Computed values

Compound  Space group  Case  Functional  Remark  Result
V_O in a-In-Ga-O (In:Ga = 1:2)  -  180-atom model no. 6, E_F = E_CBM, chemical potential from ½O2  HISS  a learned potential made the glass; not checked against measurements; the highest saddle's energy is only estimated; corrected for the glass's own relaxation  ΔE_f(min) + ΔE_m(long-range) for charge state +2 5.23 eV
gas-phase dissociative ionization e⁻ + GaHMeCl → GaHMe + Cl⁺ + 2 e⁻  -  -  B2GP-PLYP-D3(BJ)//ωB97X-D3(BJ)  not checked against measurements  thermochemical threshold at 0 K 17.52 eV
gas-phase dissociative ionization e⁻ + InMe3(PMe3) → InMe2(PMe3)⁺ + CH3 + 2 e⁻  -  -  PBE0-D3(BJ)//ωB97X-D3(BJ)  not checked against measurements  thermochemical threshold at 0 K 7.43 eV
amorphous oxide with a metal composition of In:Ga:Zn = 2:1:1  -  O atom (bonded to 3 In and 1 Ga at 1.96 to 2.19 Å), pristine, quenched model 2  r2SCAN  such values missed their lab check; a learned potential made the glass; the sign means little, as η is near 1  ¹⁷O quadrupolar coupling constant C_Q 2.32 MHz; electric-field-gradient (EFG) asymmetry η 0.95
reaction Mo(N(CH3)2)4* → Mo(CH3NCH2)(N(CH3)2)3* + H* on Mo(110) precovered with 4.6 H per nm²  -  in-plane cell area 1.75 nm²  optB88-vdW//rev-vdW-DF2  the same calculation in rev-vdW-DF2 missed its lab check on clean surfaces' barriers  activation energy from the adsorbed reactant 0.42 eV; E_TS relative to the gas-phase reactant -3.38 eV; change in transition-state energy from the clean surface, with both energies relative to the gas 0.15 eV
non-crystalline SiO2 with 4.1 surface OH groups per square nanometer  -  reaction O-H* + WF6 → O-WF5* + HF, cell footprint 1.45 nm², gas pressure set to 10 Pa  transition-state theory on rev-vdW-DF2//r²SCAN+rVV10  this method missed its lab check on sticking probabilities; one patch of a glass that a learned potential made; the slab has a lower form  k_B T² d ln k/dT for the reaction from the adsorbed state at 250 °C 0.54 eV; base-10 logarithm of the unimolecular rate constant from the adsorbed state in s⁻¹ at 250 °C 5.3; lg(k_rev/s⁻¹), T = 250 °C 12.2; log10 of the reactive sticking coefficient at 250 °C -7.2
bare TiN(100) slab  -  TiCl4 adsorbed on a full inhibitor layer of bis(dimethylamino)dimethylsilane (bound by SiMe2(NMe2)2 → SiC4H12N* + C2H6N*; 1.1 per nm²), less one molecule per cell,, A = 1.78 nm² per cell  r²SCAN+rVV10  its electronic state is in doubt  shortest distance from the molecule's Cl to the surface's Ti 2.51 angstrom; shortest distance from the molecule's Ti to the surface's N 1.95 angstrom; vertical distance of the precursor's Ti above the undisturbed layer's highest heavy atom -0.9 angstrom; net QTAIM (Bader) charge of the adsorbed species -1.04 e
cubic Al  Fm-3m  impurity-diffusion jump of one chromium atom into a neighboring aluminum vacancy, migration path of 2.83 Å, initial-to-final site vector (0, 0.5, 0.5) in crystal coordinates  RPBE  not checked against measurements  activation barrier for the jump 1.06 eV
tetragonal YCo2Si2  I4/mmm  orientation-averaged, single crystal, diffuse surface scattering (p = 0)  PBEsol + a Boltzmann size-effect model  not checked against measurements; its bulk resistivity comes from a calculation that missed its lab check  thin-film resistivity at 295 K and 5 nm thickness 29.0 μΩ-cm; thin-film resistivity at 295 K and 10 nm thickness 22.0 μΩ-cm; thin-film resistivity at 295 K and 20 nm thickness 18.3 μΩ-cm; thin-film resistivity at 295 K and 50 nm thickness 16.0 μΩ-cm
gadolinium and titanium co-doped monoclinic HfO2 (P21/c) on 12.5% and 6.25% of cation sites respectively, with 3.12% of O sites vacant for charge compensation  -  relaxed lattice parameters and positions (zero stress), one Hf26Gd4Ti2O62 SQS, no configurational averaging  HSE06  not checked against measurements  minimum pseudocubic lattice parameter 5.186 angstrom; intermediate pseudocubic lattice constant 5.201 angstrom; max(a_pc, b_pc, c_pc) 5.327 angstrom
hexagonal Ru  P6_3/mmc  freestanding 0.7-nm-thick (10-10)-oriented thin film, atomic layers: 6, termination: Ru on both faces, cut 0.78 Å above the adjacent layer, top-face adsorbate: ordered N, 8.7 at./nm²  r2SCAN  this method missed its lab check on elements' work functions; magnetic here, unlike the bulk, perhaps spuriously  WF (avg. of top and bottom faces) 5.21 eV
bare ZrN(100)  -  surface N atom (bonded to 6 Zr; 2.3 Å below the surface's top heavy atom; one of 13 alike)  PBEsol ΔSCF on r²SCAN+rVV10 geometries  its lab check passed, but had no case like this  N 1s core-level binding energy relative to E_F (calibrated against one experimental peak) 397.70 eV; N 1s relative binding energy (substrate line set to zero) 0.20 eV